Formula  Space group  System  Functional  Result
CeRu2P2  I4/mmm  (100) surface, 6.0 Å film  DFT-r2SCAN  average nearest-neighbour interatomic distance 2.424 Å; geometric slab thickness excluding atomic radii 4.475 Å; minimum interatomic distance 2.233 Å
PtNi₃Cu₂Al₄  P3m1  -  HISS  theoretical energy gap 0.00 eV
CsAsH  C2/m  (010) surface, 14.1 Å film  DFT-HSE06  theoretical direct gap Eg,dir 0.759 eV
RbCl  R3m  S substituting for Cl (site 2 of 2), 1 in 14  DFT-PBEsol  substitution energy E_sub 3.47 eV